Computed values

RPBE on rescaled r2SCAN geometries predicts that a free-standing 0.95 nm thick (11-20) film of Ru [P63/mmc] (7 atomic layers, 300 K, current along [1-100]) (remark: not checked against measurements; functionals differ widely on its moments) has a Sharvin conductance per unit width of 9.55 G₀/nm, a ballistic electrical conductance divided by cross-section area of 0.773 ×10¹⁵ S/m², a ratio of ballistic conductance per cross-sectional area to that of the bulk of 0.559, a ratio of electrical conductivity to that of the bulk for a common constant relaxation time of 0.219 and a G↑/(G↑ + G↓) in the ballistic limit (↑ = majority spin) of 49 %.